First-principles data

We ran DFT (PBEsol) on Ge₄SSeTe₂ (R3m) and found that its bulk modulus is 47 GPa. When K₃La₃S₃Te₂Se (Cm) is calculated with MACE-MPA-0 (machine-learned potential), the bulk modulus is 29 GPa. We ran PBEsol+D3(BJ) on Sr3SSe2 (Immm) and found that its bulk modulus is 53 GPa. When CdMg₃S₃Se (R3m) is calculated with SevenNet-0 (machine-learned potential), the bulk modulus is 52 GPa. When Fr₂LiScBr₂Cl₄ (I4/mmm) is calculated with PET-MAD-S 1.6 (machine-learned potential), the bulk modulus is 24 GPa. We ran DFT (PBEsol) on PbGe₂Si₃N₈ (R3̄m) and found that its bulk modulus is 224 GPa. When La4Ga2N (I4/mmm) is calculated with PET-MAD-S 1.6 (machine-learned potential), the bulk modulus is 54 GPa. We ran MACE-MPA-0 (machine-learned potential) on LaTi₂CoPd (I4mm) and found that its bulk modulus is 90 GPa. We ran DFT (PBEsol) on LaZr₃N₄ (Cmmm) and found that its bulk modulus is 227 GPa. When Ru₃P₂ (P3̄m1) is calculated with HSE06 hybrid DFT, the bulk modulus is 259 GPa. We ran PET-OMat-S (machine-learned potential) on RuAl₅ (P3̄m1) and found that its bulk modulus is 98 GPa. When HfZr₂Au (P4/mmm) is calculated with DFT (PBEsol), the bulk modulus is 125 GPa.